Simulation summary

crystal, symmetry, system, experimental value, method, remark, calculated band gap [eV]
BSi2As, I-42d, +1% biaxial strain in the (100) plane, -, HSE06, -, 0.60
ordered Ta0.5Nb0.5CuSi2, P4mm, -, -, r²SCAN+SOC, -, 0.00
AuMoZr2, P4/mmm, +2.25% shear strain between [100] and [001], -, r²SCAN+SOC, -, 0.00
Zr3Te, Pm-3m, on the lattice of Ti3Te, -, MS0, -, 0.00
Re3Si4, I4/mmm, at 8 GPa, -, r²SCAN, -, 0.00
Cu2Ti3, I4/mmm, -, -, r²SCAN+SOC, -, 0.00
rock-salt indium monoarsenide, -, +2% biaxial strain in the (001) plane, "unstrained InAs (phase not stated): band gap = 0.36 eV (direct, approximate value)", AM05, -, 0.00
MgCu2SiSe4, Pmn21, +2.4% uniaxial strain along [010], -, HSE06, -, 2.08
Al5InP6, C222, -, -, optPBE-vdW, -, 1.78
IrCoHf2La, Cmcm, -, -, HSE06, -, 0.00
Ru3Ti2Nb, P4/mmm, on the lattice of ZrTi2Ru3, -, OFR2, -, 0.00
Al2PtMo5, P-4m2, -, -, HISS, -, 0.00
ordered WSe1.5Te0.5, P3m1, +3% biaxial strain in the (0001) plane, -, GW (G0W0@PBEsol), -, 0.75
Ga2BP3, Cmc21, -, -, LDA, -, 1.11
Rb2CsAt3, P-3m1, +1% biaxial strain in the (0001) plane, -, DSH, -, 5.45
MgCd3SeTe3, Pmm2, -1% uniaxial strain along [010], -, GGA-PBEsol, -, 0.81
YAlTe2, Pm, -, -, GGA-PBEsol, -, 0.00
RuLaBa2O6, R-3, +1.5% biaxial strain in the (0001) plane, -, GW (G0W0@r²SCAN), not the ground state, 1.87
CaLaCoGa, F-43m, -, -, PBEsol+SOC, not the ground state, 0.00
ordered BaSe0.2S0.6Te0.2, Cm, -, -, r²SCAN, -, 2.27
InGeCrF6, P3, -1.5% uniaxial strain along [11-20], -, TPSSh, -, 3.00
Zn2Hg2BeSe5, I-4m2, +1.2% uniaxial strain along [100], -, TASK, -, 1.45
Au5Sc, F-43m, -, -, LDA, -, 0.00
ordered Sn0.75Ge0.25O2, Pmmm, -, -, DD-r²SCANH, -, 3.90